Computed values

With r²SCAN, we obtain for TiPdSi(1 0 1) in Pnma a surface energy of 2.26 J m-2.

With r²SCAN, we obtain for the (11-21) surface plane of Gd3WO6(BO3) in P63 a surface energy of 1.07 J m-2.

Calculations on the (100) surface of Co7Ge in Pmm2 with r²SCAN yield a surface energy of 1.90 J m-2.

With r²SCAN, we obtain for Mn10Sn3Si3(0001) in P-62m a surface energy of 0.94 J m-2.

With r2SCAN+rVV10, we obtain for PbSnO2(0 0 1) in Pmmn a surface energy of 0.21 J m-2.

With r²SCAN, we obtain for the (001) surface of Hf2Be2Tl in P4/mbm a surface energy of 2.28 J m-2.

With r²SCAN, we obtain for CuZnGaS3(1 0 7) in I-42d (remark: may be polar) a surface energy of 0.70 J m-2.

Calculations on CuAsO4(1 1 0) in C2/c with r²SCAN yield a surface energy of 0.58 J m-2.

With r2SCAN+rVV10, we obtain for AgZn3InS5(0 1 1) in P1 a surface energy of 0.56 J m-2.

With r²SCAN, we obtain for PbPt2O4(1 -1 1) in P-1 a surface energy of 1.28 J m-2.

Calculations on ScMo2O6(1 1 -1) in P21/c with r²SCAN yield a surface energy of 0.93 J m-2.

Calculations on Li2Ba4Cd3P6(1 3 0) in Cmcm with r²SCAN (remark: perhaps lowered by a distortion) yield a surface energy of 0.63 J m-2.

Calculations on BaPt2Ga3(1 3 0) in Cmcm with r²SCAN yield a surface energy of 0.87 J m-2.

With r²SCAN, we obtain for Zr5N2(2 0 1) in C2/c a surface energy of 2.14 J m-2.

With r²SCAN, we obtain for GdNiC2(1 0 2) in Amm2 a surface energy of 1.59 J m-2.

Calculations on TiTaRe2(1 1 1) in Fm-3m with r²SCAN yield a surface energy of 3.59 J m-2.

With r²SCAN, we obtain for Ti5NbC3(0 0 1) in C2/m a surface energy of 1.97 J m-2.

With r2SCAN+rVV10, we obtain for Ga7Te10(10-10) in R32 a surface energy of 0.38 J m-2.

With r²SCAN, we obtain for Zr3C2(0 1 2) in Fddd a surface energy of 2.17 J m-2.

Calculations on Gd6Zn23(1 0 0) in Fm-3m with r²SCAN yield a surface energy of 1.25 J m-2.

With r²SCAN, we obtain for hexagonal NbSi2(21-31) a surface energy of 2.18 J m-2.

With r²SCAN, we obtain for YCu4Al(1 3 1) in Cmmm a surface energy of 1.59 J m-2.

Calculations on the (001) surface of Cs2Sb3Te6 in C2/m with r2SCAN+rVV10 yield a surface energy of 0.28 J m-2.

Calculations on the (0001) surface of Ag3NSeO3 in R3c with r²SCAN (remark: may be polar) yield a surface energy of 0.62 J m-2.

With r²SCAN, we obtain for Rh2PtSn4(10-11) in R-3m a surface energy of 1.00 J m-2.

With r2SCAN+D4, we obtain for Hf4Bi3Te(0 0 1) in Pmmn a surface energy of 0.19 J m-2.

With r2SCAN+D4, we obtain for TbThC(0001) in R3m a surface energy of 0.86 J m-2.

With r²SCAN, we obtain for Ti3ON3(3 1 0) in I-43m a surface energy of 1.39 J m-2.

With r²SCAN, we obtain for FeRu(1 1 2) in Pm-3m a surface energy of 2.79 J m-2.

With r2SCAN+rVV10, we obtain for Li2BaTa2O7(1 0 1) in I4/mmm a surface energy of 1.24 J m-2.

With r²SCAN, we obtain for MgB7(0 1 1) in Imma a surface energy of 2.78 J m-2.

Calculations on Sr15CaCo8Nb8O48(2 1 -1) in Cm (NSP calculation) with r2SCAN+U yield a surface energy of 1.80 J m-2.